Computed values

Li6Hf2O7 (C2/c), Y atom occupying a Hf lattice site (YHf), 1 in every 4 substituted by hybrid DFT (HSE06) (remark: doubtful) -> net spin moment of the cell 0.500 μB, largest spin moment on one atom 0.391 μB